| compound | space group | case | method | remark | result | experimental value |
|---|---|---|---|---|---|---|
| GaAl<sub>3</sub>Sb<sub>4</sub> | R3m | (11-20) surface, 8.8 Å slab | PBE | - | calculated band gap 0.75 eV | - |
| Li<sub>2</sub>FeCoO<sub>4</sub> | R-3m | Cd<sub>Li</sub>, 1 out of 8 | r2SCAN | doubtful: it includes the strain energy of another functional's geometry | substitution energy 3.15 eV | - |
| ScAl<sub>5</sub>N<sub>6</sub> | C2/m | (010) surface, 13.2 Å slab | LAK | - | calculated E<sub>g</sub>^dir 1.383 eV | - |
| TaWGe<sub>4</sub> | Cmmm | (100) surface, 7.1 Å slab | PBEsol | - | vacuum work function 4.39 eV | - |
| Sb<sub>2</sub>STe<sub>2</sub> | P1 | Te<sub>Sb</sub> (q = 0) (site 3 of 6), pure-element reservoirs, 30-atom supercell | PET-MAD-S 1.6+D3(BJ) (machine-learned potential) | - | formation energy 0.89 eV | - |
| NaCl-type SnAs | - | (001) surface, 17.1 Å slab | WC | doubtful | surface energy γ 0.58 J m-2 | - |
| BaCaMg2Zn2 | Amm2 | - | WC | doubtful: it includes the strain energy of another functional's geometry | formation energy -0.12 eV atom⁻¹ | - |
| MgGePAs | R3m | (11-20) surface, 6.0 Å slab | PBE+D3 | doubtful | vacuum work function 5.11 eV | - |
| Hf<sub>2</sub>TiC<sub>3</sub> | P-3m1 | (10-10) surface, 5.5 Å slab | r2SCAN | - | surface energy γ 4.02 J m-2 | - |
| tetragonal NiZn | - | - | RPBE | doubtful: it includes the strain energy of another functional's geometry | formation energy -0.19 eV atom⁻¹ | - |
| La<sub>3</sub>Ag<sub>4</sub>Sn<sub>4</sub> | Immm | - | PBEsol | - | atomic volume 24.4 Å³ per atom | - |
| PbSb<sub>2</sub>Te<sub>4</sub> | R-3m | 2D slab, 2-layer | r²SCAN+rVV10 | - | ionisation energy 4.92 eV | - |
| Sc<sub>3</sub>AlN<sub>4</sub> | R-3m | (11-20) surface, 6.3 Å slab | r2SCAN | - | EA 2.32 eV | - |
| Na<sub>6</sub>GeSe | P-6m2 | Vac<sub>Na</sub> (q = 0) (3-fold site), pure-element reservoirs, 24-atom supercell | SevenNet-0 (machine-learned potential) | - | formation energy -0.04 eV | - |
| Zn<sub>4</sub>SeS<sub>3</sub> | P-43m | - | PBEsol | - | B<sub>0</sub> 75 GPa | - |
| TaWMo<sub>2</sub> | Fm-3m | - | r²SCAN+rVV10 | - | density of states within about 0.4 eV of the Fermi energy 0.465 states/eV per atom | - |
| AuCuO4F2 | C2 | sheet, 2 layers | PBE+D3 | - | ionisation energy 6.99 eV | - |
| body-centered cubic Nb | - | (001) surface, 19.6 Å slab | PET-OMAD-S (machine-learned potential) | - | surface energy γ 2.43 J m-2 | Nb (Im-3m): mean surface energy = 2.1 J/m² (high temperature, near melting point) |
| CoFe | - | (110) surface slab, ~10 Å thick, outermost Fe replaced by Pt | r2SCAN | - | vacuum work function 5.22 eV | - |
| CdSnSiGeO<sub>7</sub> | P1 | - | MACE-MPA-0 (machine-learned potential) | - | polycrystalline transverse sound velocity 3.202 km s⁻¹; Debye temperature from elastic wave velocities 455.5 K | - |
| LiMgPtSn | F-43m | Vac<sub>Li</sub> (q = 0), pure-element reservoirs, 32-atom supercell | MACE-MPA-0 (machine-learned potential) | - | formation energy 0.34 eV | - |
| Cd<sub>2</sub>SeTe | R3m | - | bond-order (force field) | - | atomic volume 30.7 Å³ per atom | - |
| TaMoTe<sub>2</sub>Se<sub>2</sub> | - | 2D slab | PBEsol | doubtful | density of states within about 0.4 eV of the Fermi energy 0.546 states/eV per atom | - |
| Ta<sub>2</sub>NbC<sub>3</sub> | P-62m | (10-11) surface, 7.5 Å slab | PBEsol | - | density of states within about 0.2 eV of the Fermi energy 0.351 states/eV per atom | - |